## orthorhombic FeSc₂PuO₈ (Cmmm, No. 65)
r2SCAN+U results
sizes of spin moments (with spin-orbit coupling, Fe): 3.93 μB
sizes of spin moments (with spin-orbit coupling, Pu): 1.11 μB

## monoclinic Pd₃PtCu (P2₁/m, No. 11)
DFT (r2SCAN) results
sizes of spin moments (with spin-orbit coupling, Pd): 0.24 μB
sizes of spin moments (with spin-orbit coupling, Pt): 0.32 μB
net spin moment (with spin-orbit coupling): 1.04 μB per formula unit

## tetragonal MnPd₅Bi (P4/mmm, No. 123)
DFT (r2SCAN) results
sizes of spin moments (with spin-orbit coupling, Mn): 4.22 μB
net spin moment (with spin-orbit coupling): 4.57 μB per formula unit

## orthorhombic Sc₃Mn₂IrGe₃ (Amm2, No. 38)
DFT (r2SCAN) results
sizes of spin moments (with spin-orbit coupling, Mn): 3.58 μB